Calculations on AlRh₄Mn₂Si (P4/mmm) with r2SCAN meta-GGA yield an electronic DOS in a window of about ±0.4 eV centered on the Fermi energy of 0.218 states/eV per atom, a DOS spin polarization near E_F of 62.84 % and a largest local spin magnetic moment μ_spin of 3.851 μB.
Calculations on a neutral vacant platinum site (Va(Pt)) in PtNb (P4/mmm) (32-atom host supercell, Nb-rich regime) with HSE06 hybrid DFT (remark: doubtful: it includes the strain energy of another functional's geometry) yield an E_form of 2.56 eV.
With PET-MAD-S 1.6 (machine-learned potential), we obtain for a neutral vacant titanium site (Va(Ti)) (10-fold site) in Ti₃Te₂ (I4/mmm) (45-atom host supercell, Ti-rich regime) (remark: doubtful: it includes the strain energy of another functional's geometry) an E_form of 2.52 eV.
With DFT-LDA, we obtain for lead on the indium site (Pb(In)) (site 5 of 6) in In₆PAs₂Sb₃ (P1) (1/12 substitution) (remark: doubtful) a substitution energy E_sub of 0.79 eV.
Calculations on the Ga₂Ag₂SSe₃ (100) surface (C2) (5.4 Å thick layer) with SevenNet-l3i5 (machine-learned potential) yield an E_surf of 0.54 J/m2.
With MS2, we obtain for Sb4SiSe2S6 (R3m) a ΔE_f of -0.31 eV atom⁻¹.
With TM, we obtain for copper on the cobalt site (Cu(Co)) in CoHfSi (P4/nmm) (1/8 substitution) an electronic DOS in a window of about ±0.4 eV centered on the Fermi energy of 0.619 states/eV per atom.
With DFT (PBEsol), we obtain for potassium trifluorocuprate(II) (Pm3̄m) an electronic DOS in a window of about ±0.4 eV centered on the Fermi energy of 0.332 states/eV per atom.
Calculations on Ba5Al5P (P-6m2) with MS-PBEl yield an electronic DOS in a window of about ±0.4 eV centered on the Fermi energy of 0.351 states/eV per atom.
Calculations on the Al₂PtSr (112̄0) surface (R3̄m) (4.3 Å thick layer) with r2SCAN meta-GGA yield an electronic DOS in a window of about ±0.2 eV centered on the Fermi energy of 0.601 states/eV per atom.
With PBEsol+D3, we obtain for a neutral vacant cesium site (Va(Cs)) in Cs₃PS₃ (R3m) (28-atom host supercell, chemical potentials taken from the elemental phases) (remark: doubtful: it includes the strain energy of another functional's geometry) an E_form of 2.63 eV.
With r²SCAN+D3(BJ), we obtain for a neutral O vacancy (site 3 of 3) in KVS2O8 (C2/m) (36-atom cell) a net μ_spin per cell of 6 μB and a largest local spin magnetic moment μ_spin of 1.645 μB.